Calculated properties

| compound | space group | case | theory | remark | result |
|---|---|---|---|---|---|
| rutile GeO2 | P42/mnm | interstitial H, charge +1, no free-carrier scattering, 1e20 defects/cm³, averaged over directions | PBEsol (partly with r2SCAN force constants) + T-matrix and Boltzmann transport | the same calculation in r2SCAN missed its lab check on dopants that give free carriers; the defect's scattering is probably a little low | drop in κ_lat at room temperature 8.4 %; Δ(1/κ) at room temperature 2.0 m K/kW |
| uncharged aqueous species [RuO(SO₄)(H₂O)₄] | - | octahedral, triplet, ligand bound by 1 sulfuryl O; ligand, in any protonation state: sulfate | B3LYP-D4/C-PCM with no outer waters | - | harmonic wavenumber of the highest-frequency mode 3785 cm⁻¹ |